DFT results

Compound & Symmetry & System & Functional & Result \\
\hline
Al with 0.09% Y, 120 nm grains and Σ5(310) boundaries & - & - & DFT (PBE) & energy of segregation -1.41 eV \\
RbVO2(OH)2 & Fdd2, orthorhombic & - & r2SCAN meta-GGA & stabilization energy due to electron self-trapping 1.39 eV; self-trapped electron level depth 3.45 eV; depth of the self-trapped electron level on V 3.45 eV \\
LaAlN2 & I-42d & (101) surface & r2SCAN+rVV10 & surface energy 1.41 J m-2 \\
La3Th2C3 & R-3m & (0001) surface & r2SCAN+rVV10 & surface energy 0.57 J m-2 \\
(331) Ba2Pt surface & Fm-3m, cubic & - & r2SCAN+rVV10 & surface energy 0.54 J m-2 \\
Cs2ZnH4 & P-3m1 & - & r2SCAN+rVV10 & calculated density 3.57 g cm⁻³; energy above the convex hull of competing phases 51 meV/atom; cohesive energy 2.11 eV per atom \\
Gd5Pt2Sb & I4/mcm & - & r2SCAN meta-GGA & net magnetization 4.84 μ_B/atom \\
Tl2Cd2O3 & C2/m, monoclinic & - & r2SCAN+rVV10 & net magnetization 0.00 μ_B/atom \\
HO-Si-Si(NH)-F dimer structure & - & - & VASP (PBE, initial state) & ΔBE(O 1s) -0.09 eV; shift in 2p binding energy of the Si atom on the right 0.70 eV \\
crystal of ZnTe grown at anion share 0.25 and a temperature of 950 °C, with arsenic doping of 10^17.9 per cm³ & - & - & HSE (33% exact exchange) defect energies in mass action & log₁₀(p/cm⁻³) 17.76; log10 of the compensating charge concentration in cm⁻³ 14.33; log10 of the solid solubility limit in atoms/cm³ 19.67; supersaturation in energy terms -0.867 eV \\
H–Si–NH–Si(O)(O)–PH2 dimers at −1% strain & - & - & DFT (PBE) & sum of the strain and steric energies 0.79 eV per dimer; ionization energy 4.19 eV \\
LaCrSe3 & Pnma & (001) surface & r2SCAN+rVV10 & ionization potential 4.64 eV \\
cubic Rb2HfI6 & - & - & HSE06 hybrid DFT & calculated band-gap energy 2.96 eV \\
CdSc2O4 & Fd-3m, cubic & - & r2SCAN, of the electrons alone, at long wavelengths & real part of the refractive index 2.049; Δn 0.000 \\
Na2PbF6 & P-31m, trigonal & - & r2SCAN+rVV10 & calculated density 4.56 g cm⁻³; energy above the convex hull of competing phases 75 meV/atom; cohesive energy 3.71 eV per atom \\
ScRhP & P-62m & - & r2SCAN meta-GGA & volume per atom 15.1 Å3/atom \\